Within DD-PBE0 on HSE06 geometries, Ag on Zn's site next to Na on Zn's site in wurtzite ZnO in P63mc (charge -1, spin 1/2, about Cs symmetry) (remark: sensitive to the k-mesh) is found to have a total spin population on the Ag atoms of 0.43 electrons, a total spin population on the Na atoms of 0.00 electrons, a total spin population on the O atoms of 0.56 electrons and a total spin population on the Zn atoms of 0.01 electrons.